DFT results

SrSeO4 (space group P21/c) by an optimally tuned hybrid (PBE-based, with a spin-orbit correction) => calculated band gap indirectness (E_dir − Eg) from the optimally tuned hybrid 0.02 eV
rubidium scandium molybdenum oxide RbScMo₂O₈ (space group P3̄m1), (0001) slab by r2SCAN+rVV10 (remark: may be polar) => surface energy σ 0.8 J/m^2
BaSiO₃ (space group I4₁/a) by HSE06 => volume per atom 14 Å3/atom
silver molybdenum chloride Ag₆MoCl₁₂ (space group R3̄), (21̄1̄3) slab by r2SCAN => surface energy σ 0.2 J/m^2
niobium carbide Nb₂C (space group Pnma) by isotropic Eliashberg theory in r2SCAN => superconducting transition temperature from isotropic Eliashberg theory 0.0 K
hafnium zirconium oxide HfZrO (space group P2₁/c), (302) slab by r2SCAN => work function φ 3.2 eV
ordered Mg₀.₇₅Cd₀.₂₅Te (space group P4̄3m) by HSE06, with r2SCAN's spin-orbit correction => calculated band gap energy Eg of the photodiode material 2.50 eV
cadmium hafnium oxide Cd₃Hf₂O₇ (space group Cmc2₁) by r2SCAN => density ρ 8.64 g/cm^3, energy relative to the most stable decomposition products 32 meV/atom, cohesive energy per atom 5.48 eV/atom
VS₄I (space group P1̄) by HSE06 => calculated band gap Eg 0.0 eV
Mn4Ta2O9 (space group P-3c1) by r2SCAN => formation enthalpy -2.5 eV/atom
kesterite-type Cu₂ZnGeTe₄ (110) surface by r2SCAN+rVV10 => surface energy σ 0.5 J/m^2
SiN2 (space group Pa-3) by r2SCAN => density ρ 4.26 g/cm^3, energy relative to the most stable decomposition products 375 meV/atom, cohesive energy per atom 5.37 eV/atom
double perovskite Ca₂InTaO₆ by first-order quasi-harmonic phonons in HSE06 (with r2SCAN's k-mesh correction) => HSE06 volume at 300 K including vibrational effects 12.62 Å3/atom, degree of cancellation of the positive part of the thermal expansion by negative-γ phonon modes at 300 K with the HSE06 hybrid functional 0.00 %
Mg-Cd-In compound Mg₅Cd₂In₅ (space group C2/m) by r2SCAN => bulk resistivity at room temperature 14 μΩ-cm
Mg2AgAlPo4 (space group I-42m) by r2SCAN => r2SCAN Boltzmann-transport lattice thermal conductivity κl along the best-conducting direction at 300 K 1.49 W/mK
potassium protactinium fluoride K₂PaF₇ (space group C2/c) by r2SCAN => modulus of elasticity in shear 14 GPa, Young's modulus 39 GPa